First-principles data

formula & symmetry & system & method & cell volume per atom [A^3/atom] \\
\hline
CoVSe4 & Cmmm & at 7.5 GPa & BLYP & 20 \\